First-principles data

formula  space group  functional  remark  result
LaTiVO6  P3  r2SCAN  -  mean Bader charge (La) 2.30 e; mean Bader charge (Ti) 2.30 e; mean Bader charge (V) 2.35 e; mean Bader charge (O) -1.16 e
Zr6AlO  R-3  r2SCAN  -  interband ε2 (3 eV) 16; interband ε2 (5 eV) 7.6
Zr5NiSn3  P63/mcm, #193  r2SCAN  -  states at the Fermi level 0.89 per eV per atom
La2FeSi3  Fmmm, #69  r2SCAN  -  plasma frequency 1.34 eV; rms Fermi velocity 2.22 ×10⁵ m/s; resistivity times mean free path 70.7 ×10⁻¹⁶ Ω m²; lowest plasma frequency 0.86 eV; highest plasma frequency 1.96 eV; resistivity times mean free path along best axis 39.8 ×10⁻¹⁶ Ω m²
TiCuSn2  P4/nmm, #129  r2SCAN  metallic, and in good metals electrons carry most of the heat  bulk over shear modulus 2.54; longitudinal sound speed 4.41 km/s; transverse sound speed 2.24 km/s; mean sound speed 2.51 km/s; Debye temperature 282 K; minimum lattice thermal conductivity 0.70 W/(m K)
Zr6CN3  R3  r2SCAN  -  nearest neighbours (Zr–N) 2.27 Å; nearest neighbours (Zr–C) 2.29 Å
RuTaO4  I41md, #109  r2SCAN  -  interband ε2 (3 eV) 5.6; interband ε2 (5 eV) 3.5
C13H15NO5  P-1, #2  r2SCAN+rVV10  -  electrons per atom (filled shells, C 2p) 2.6; band centre from the valence band top (filled shells, C 2p) -5.53 eV; electrons per atom (filled shells, H 1s) 0.7; band centre from the valence band top (filled shells, H 1s) -5.58 eV; electrons per atom (filled shells, O 2p) 4.2; band centre from the valence band top (filled shells, O 2p) -4.46 eV